First-principles data

With PBEsol, we obtain for orthorhombic ordered Sc1.5In0.5ZnN in Amm2, No. 38 (remark: doubtful: the cell and its end members may not have kept one structure) an energy of mixing from Sc2ZnN and In2ZnN in the Cmcm structure of -73.22 meV/atom.